Calculated properties

formula, symmetry, case, theory, remark, result
pristine amorphous HfO2, -, "MoOCl4 adsorbed, 1.19 nm² supercell", transition-state theory on r2SCAN+rVV10, one patch of a glass that a learned potential made; the adsorbed molecule has a nearly broken bond, "molecular desorption activation energy from the local Arrhenius slope at 250 °C 2.82 eV; log₁₀ of the Arrhenius prefactor for desorption of the intact molecule, in s⁻¹, at 250 °C 17.7; log10 k_des (k_des in s⁻¹) for desorption of the intact molecule at 150 °C -16.0; log10 k_des (k_des in s⁻¹) for desorption of the intact molecule at 250 °C -9.5; log10 k_des (k_des in s⁻¹) for desorption of the intact molecule at 350 °C -5.2; log10 k_des (k_des in s⁻¹) for desorption of the intact molecule at 450 °C -2.1"
transition state of the gas-phase reaction HN(CH3)2 + SiCl(OSiH3)3 → HCl + Si(OSiH3)3(N(CH3)2), -, "singlet path, step 1 of 2; second reactant: a molecular model of a chloride; surface modeled: silica", ωB97X-D3(BJ), -, scissile H–N bond distance 1.02 angstrom; H–N Mayer BO (bond cleaved in the reaction) 0.91; scissile Si–Cl bond distance 2.31 angstrom; Si–Cl Mayer BO (bond cleaved in the reaction) 0.74; H-Cl bond distance (bond that forms during the reaction) 2.30 angstrom; Mayer bond order (MBO) of the H–Cl bond created during the reaction 0.06
clean (110) facet of W, -, "MoCl5 adsorbed on a full inhibitor layer of tris(dimethylamino)(methyl)silane (bound by SiMe(NMe2)3 → SiC5H15N2* + C2H6N*; 1.3 per nm²), less one molecule per cell,, 1.48 nm² supercell", transition-state theory on rev-vdW-DF2//r2SCAN+rVV10, not checked against measurements; with estimated vibrations, molecular desorption activation energy from the local Arrhenius slope at 400 °C 6.31 eV; log10 k_des (k_des in s⁻¹) for desorption of the intact molecule at 250 °C -42.1; log10 k_des (k_des in s⁻¹) for desorption of the intact molecule at 400 °C -28.6; log10 k_des (k_des in s⁻¹) for desorption of the intact molecule at 550 °C -20.0
isolated neutral Al–Ca atom pair, -, "energies in the center-of-mass system, collision at zero impact parameter, lowest state found", scalar-relativistic r2SCAN, not checked against measurements, internuclear separation at closest approach for E = 1000 eV 0.4255 angstrom; internuclear separation at closest approach for E = 3000 eV 0.2641 angstrom
the gas-phase dissociation Me2NNH2⁺ → CH3NNH2⁺ + CH3, -, "parent molecule: 1,1-dimethylhydrazine", ωB97M-V//ωB97X-D3(BJ), not checked against measurements, D(0 K) 2.49 eV
monoclinic ZrO2, "P21/c, no. 14", "Te_O center, at the O site with 4 Zr neighbors (average distance 2.21 Å), spin moment 1 μB in the +5 charge state and 0 μB in the +4 charge state, with the +5 charge state in a metastable structure", HISS, it has rearranged away from the named sites; one charge is never the lowest (negative U); an unsure charge correction; such values missed their lab check, "vertical luminescence energy for conduction-band electron capture, initial defect charge +5 3.67 eV; vertical optical ionization energy, electron to the conduction band, initial charge state +4 5.87 eV"
the reaction Si2H6* + Cl* → SiH3SiH2* + HCl* on Si-terminated MnP-type RhSi(011) (axes b < a < c), -, -, r2SCAN+rVV10//rev-vdW-DF2, the same calculation in rev-vdW-DF2 missed its lab check; a lower minimum lies just before the saddle; further bonds break past the saddle, ΔE‡ from the separately adsorbed reactants 1.16 eV
"amorphous multicomponent oxide with In, Ga and Zn cations in a mole ratio of 1:1:4", -, "In atom (with a share of the trapped electrons; neighbours O at 2.07, 2.09 and 2.27 Å; nearest metal Zn at 2.45 Å; 4.27 Å from the defect) at interstitial H (charge -1; as a hydroxyl; nearest metals Ga at 2.5 Å, Zn at 2.6 Å, Zn at 2.6 Å, In at 2.6 Å and Zn at 2.7 Å)", r2SCAN, "not checked against measurements; a learned potential made the glass; it may ionize in a larger cell; metals trap two of the electrons, and in HSE06 such forms are almost never as stable as charge +1; without the cell's charged background, about 0.2 eV higher per unit of positive charge; with the core hole its sign may differ", "initial-state indium 1s core-electron binding energy minus its mean value in the film without defects -0.31 eV; In 1s binding energy shift in the initial-state approximation, relative to the same atom without the defect -0.39 eV"